Task: estimate the r²SCAN result for NbCrGaC [P6_3mc].
Answer: energy of formation -0.29 eV/atom

Task: estimate the GGA-PBEsol result for LaYAgCu [P4mm].
Answer: bulk modulus 67 GPa

Q: What does HSE give for an Al-for-Si substitution (Al_Si) in Hf2ZrSiC4 [P3m1] (1 out of 4)?
A: The theoretical widest gap near the Fermi level is 1.375 eV, the theoretical gap between filled and empty levels is 0.153 eV, the net spin moment of the cell is 1 μB and the largest spin moment on one atom is 0.200 μB.

Q: What does MGGAC give for a W-for-Nb substitution (W_Nb) (site 5 of 7) in HfNb7C6Si2 [P3m1] (x_W = 3.57%) (remark: doubtful: a reported test of magnetic order or of stability may not show what is said of it)?
A: The density of states within about 0.4 eV of the Fermi level is 0.367 states/eV per atom.